1. a 5-atom Mn cluster on β-Si3N4(10-10) with 4.5 NH2 and 4.5 NH per nm², lowest form found, unreacted with the surface: rev-vdW-DF2 (remark: the same calculation in r2SCAN+rVV10 missed its lab check) energy gain per atom on clustering of isolated adatoms (positive if clustering is favourable) 1.11 eV, binding energy per atom relative to free atoms (positive = bound) 1.72 eV, binding energy relative to separate adsorbed clusters of 3 and 2 atoms (positive if bound) 2.53 eV